DFT results

formula & functional & remark & result \\
\hline
surface reaction AlHCl$_{2}$_ads → AlHCl_ads + Cl_ads on RuAl(110), Al/Ru termination & harmonic transition-state theory on r2SCAN+rVV10//rev-vdW-DF2 & the same calculation in rev-vdW-DF2 missed its lab check on barriers; the slab's lower magnetic state isn't used & log10 of the forward rate constant in s⁻¹ (200 °C) 11.2; log10 of the forward rate constant in s⁻¹ (300 °C) 11.5; log10 of the forward rate constant in s⁻¹ (400 °C) 11.7; log10 of the backward rate constant in s⁻¹ (300 °C, per site at unit coverages) 9.7; log10 of the reaction probability per collision from the gas (300 °C) 0.0 \\
the reaction CoI* → Co* + I* on Co/Si-terminated CoSi2(110) & harmonic transition-state theory on rev-vdW-DF2 & this method missed its lab check on barriers & log10 of the forward rate constant in s⁻¹ (200 °C) 9.2; log10 of the forward rate constant in s⁻¹ (300 °C) 9.7; log10 of the forward rate constant in s⁻¹ (400 °C) 10.0; log10 of the backward rate constant in s⁻¹ (300 °C, per site at unit coverages) 8.1 \\